{"formula": "α-cristobalite SiO2(101) with 4.9 single silanols per nm²", "case": "band of the O-H stretch of hydrogen-bonded OH bonded to Si (the higher in wavenumber of 2 such; one mode per cell) at the reacting site after the step O-H* + Hf(OMe)4 → O-Hf(OMe)3* + MeOH, 1.6 nm² cell", "xc": "r2SCAN+rVV10", "remark": "not checked against measurements; the product may have lower forms", "IR intensity per cell with the field normal to the surface [km/mol]": 320}
{"formula": "(2×1)-reconstructed Si(100) surface with each dimer atom capped by a single H", "case": "band of the C-C stretch of CH3 bonded to C (mixed with the rock of CH3 bonded to N; rock of CH3 bonded to C; one mode per cell) at the reacting site after the step Si-H* + Hf(NEtMe)4 → Si-NEtMe* + HfH(NEtMe)3, 1.2 nm² per periodic cell", "xc": "r2SCAN+rVV10", "remark": "not checked against measurements; this method's intensities are noisy on Si and Ge, and weak ones by twofold or more; the product may have lower forms", "IR intensity per cell with the field normal to the surface [km/mol]": 18}